Task: estimate the HSE06 on r2SCAN geometries result for an O atom (bonded to 2 In and 2 Zn; 3.42 Å from the defect) at an O vacancy (charge 0; the missing O was bonded to 2 In and 1 Ga; nearest metals Ga at 1.7 Å, In at 1.9 Å, In at 2.7 Å, In at 3.5 Å and In at 3.6 Å) in InGaZnO4 (amorphous) (remark: such values missed their lab check; a learned potential made the glass).
Answer: C_Q(¹⁷O) -3.56 MHz